* Y2RuNi3Ga4 (P-4m2), neutral Ga vacancy (site 1 of 3), 30-atom cell, from the pure elements: r2SCAN defect formation energy 1.7 eV
* Pd5Ag2 (C2/c): r2SCAN volume 16 Å³/atom
* CaMnC2O6 (R-3), Bi substituting for Mn, 1 in 4: PBEsol theoretical gap between filled and empty levels 0.000 eV
* Sr3SiO (Imma), Sb substituting for Si, 1-in-8 replacement: r2SCAN (remark: doubtful) net spin moment of the cell 0.250 μB, largest spin moment on one atom 0.006 μB
* Sc3Co2Zn (P4/mmm), (110) surface, 8.7 Å film: mBEEF work function 3.8 eV
* GaAlP2 (P21/m), (001) surface, 19.3 Å film: GAM electron affinity 3.6 eV
* Mg8Ni5PdCu2 (P2/m): MACE-MPA-0 (machine-learned potential) energy of formation -0.2 eV/atom
* RuO2 (P42/mnm): PBEsol elastic constant C33 578.8 GPa, elastic constant C44 115.5 GPa, Poisson's ratio (Hill average) 0.346
* Al (Immm), substitutional Nb atom, 1-in-48 replacement: MACE-MPA-0 (machine-learned potential) substitution energy -1.2 eV
* VAu (P21/m), (100) surface, 5.5 Å film: r2SCAN work function 4.3 eV
* Mg3Gd (1 1 0) surface (Fm-3m), 5.1 Å slab: PBEsol+U (remark: not the ground state; doubtful: it includes the strain energy of another functional's geometry) surface energy 0.9 J/m2
* Co2PdNi5 (Pbam), neutral Pd vacancy, 32 atoms/cell: PBEsol mean outward shift of the defect site's first shell of neighbours -0.071 Å, largest shift of a host atom 0.098 Å